First-principles data

When F-43m AlSb with [Si_Sb] = 1.1×10²¹ cm⁻³ (6.25% of Sb sites) (neutral dopants in a periodic supercell, lattice constants fixed at the undoped r2SCAN+rVV10 values, without SOC) is calculated with HSE06 on r²SCAN geometries (remark: not checked against measurements), the distance of E_F below the VB edge is 0.275 eV and the conduction band edge energy measured from the Fermi level is 1.944 eV.
We ran RPBE on rescaled PBEsol geometries on the (4-1-30) surface plane of Co (cobalt) (No. 194) (vicinal, unreconstructed, terrace plane: (10-10), terrace termination: short d_12, edge termination: lowest PBEsol energy, min. CN: 7 (Co)) (remark: not checked against measurements) and found that its workfunction is 4.33 eV. Measurements on Co (hcp, P63/mmc) find a work function of 5 eV.
When Pt_Al in 2H-aluminum nitride (charge -1, spin 1, about Cs symmetry, nucleus: Al with 4 N at 1.82 to 1.90 Å, 3.04 Å from the atom with the most spin, mean of 2 alike) is calculated with r²SCAN on HSE06 geometries (remark: the isotropic part lacks core polarization), the ²⁷Al isotropic hyperfine coupling constant is 6.69 MHz and the ²⁷Al anisotropic hyperfine constant b (A∥ = a + 2b) is 0.55 MHz.
When the bound F–vacancy pair, with the vacancy on the C site, in W2C (ditungsten carbide) (No. 162) (lowest-energy C site) is calculated with PBEsol on rescaled r²SCAN geometries (remark: not checked against measurements; includes the vacancy's move to another kind of site), the log10 of the vacancy concentration per host atom required to trap 50% of the F at 100 °C is -0.1, the log10 of the vacancy concentration per host atom required to trap 50% of the F at 400 °C is -0.2 and the log10 of the vacancy concentration per host atom required to trap 50% of the F at 800 °C is -0.2.
When Ga_Mg-Li_Mg in B1 magnesium oxide (charge +1, spin 1/2, about Cs symmetry, nucleus: Ga with 6 O at 1.99 to 2.06 Å, part of the defect, 3.61 Å from the atom with the most spin) is calculated with DD-PBE0 on HSE06 geometries (remark: HSE06, which gave the structure, may spread the hole too far; the isotropic part lacks core polarization), the ⁶⁹Ga isotropic hyperfine coupling is -2.98 MHz and the Ga-69 dipolar hyperfine constant A_dip (A∥ = A_iso + 2A_dip) is 0.36 MHz.
We ran r²SCAN molecular dynamics on the recoil ejection of HfF from the surface of rearranged form of amorphous HfO2 with F, then modified (added HF: 1.7 per nm²) (HfF given 12.23 eV along the outward surface normal as one unit, bound by 4 Hf-F and 1 Hf-O bonds, Hf 1.84 Å beneath the top atom, 1.19 nm² cell, T = 0 K, one MD run, leaving fragment counted as the kicked atoms and any ligands that stayed on them, without those that detached) (remark: may be off, as the trajectory didn't conserve energy well; a learned potential made the glass) and found that its normal kinetic energy of the departing fragment at 191.8 fs is 1.15 eV, its normal kinetic energy of the departing fragment at 250.3 fs is 0.75 eV, its normal kinetic energy of the departing fragment at 305.8 fs is 1.02 eV and its normal kinetic energy of the departing fragment at 368.8 fs is 0.39 eV.
When Ta_Mg in ordered Mg0.125Zn0.875Se (No. 216) (ordered alloy) is calculated with HSE06, the Ta–Se nearest-neighbour bond length for charge +3 is 2.41 angstrom, the tantalum displacement from the lattice site in the +3 charge state is 0.02 angstrom, the Ta–Se nearest-neighbour bond length for charge +2 is 2.46 angstrom, the tantalum displacement from the lattice site in the +2 charge state is 0.02 angstrom, the Ta–Se nearest-neighbour bond length for charge +1 is 2.51 angstrom and the tantalum displacement from the lattice site in the +1 charge state is 0.01 angstrom.
We ran HSE06 on F on O's site next to S on O's site in α-quartz SiO2 (P3221) (in its lowest form at each charge) (remark: not checked against measurements) and found that its formation enthalpy change ΔH_f of the defect (q = -1, E_F = E_VBM) at -1.5% hydrostatic volumetric strain is 51 meV, its formation enthalpy change ΔH_f of the defect (q = -1, E_F = E_VBM) at +1.5% hydrostatic volumetric strain is -43 meV, its formation energy at -2% (001) biaxial strain relative to the unstrained crystal, charge state -1, Fermi level at the valence band maximum is 170 meV, its formation energy at +2% (001) biaxial strain relative to the unstrained crystal, charge state -1, Fermi level at the valence band maximum is -102 meV, its change in defect formation energy at -1% strain under uniaxial stress along [100] for charge state -1, most favorable orientation, Fermi level at the VBM is 24 meV and its change in defect formation energy at +1% strain under uniaxial stress along [100] for charge state -1, most favorable orientation, Fermi level at the VBM is -61 meV.
When Ir_Al in ordered Ga0.5Al0.5Sb (No. 115) (ordered alloy) is calculated with DD-RSH-CAM (remark: a lower state may be missing), the most positive stable charge is 1 e.
We ran rev-vdW-DF2 on an ordered monolayer of the amine C4H11N (R-NH2 → RNH2*, R = butyl) on bare (001)-oriented monoclinic ZrO2 surface (packing density 3.73 molecules/nm², 1 per supercell) (remark: this kind of calculation missed its lab check; such changes were mostly too negative; the surface may rebuild to a lower form) and found that its surface-dipole contribution to the work function change on coating (vacuum-level step, no band bending) is -2.35 eV.
When diffusion of the pair of substitutional Pd and a vacancy on Al sites along the Σ5 (210)[001] symmetric tilt grain boundary in L12 Al3Sc is calculated with r²SCAN (remark: not checked against measurements), the migration barrier E_m, [001] direction is 1.31 eV, the migration barrier E_m, [1-20] direction is 2.09 eV, the lowest-direction migration energy relative to bulk is -0.05 eV and the migration barrier in the easiest direction minus the bulk's, plus the segregation energy is -1.83 eV.
We ran transition-state theory on ωB97M-V//r²SCAN+rVV10 on the reaction O-H* + GaMe2(OiPr) → O-GaMe(OiPr)* + CH4 (first ligand exchange) on hydroxylated β-Ga2O3(010) with 5.8 terminal and 5.8 bridging OH/nm² (cell cross-section 1.37 nm² parallel to the surface) (remark: r2SCAN+rVV10 missed its lab check on barriers; a higher saddle may lie on the way; other bonds change too) and found that its log10 k_ads→TS (k in s⁻¹) at 100 °C is -5.3, its log10 k_ads→TS (k in s⁻¹) at 200 °C is -1.6, its log10 k_ads→TS (k in s⁻¹) at 300 °C is 0.9 and its log10 k_ads→TS (k in s⁻¹) at 400 °C is 2.6.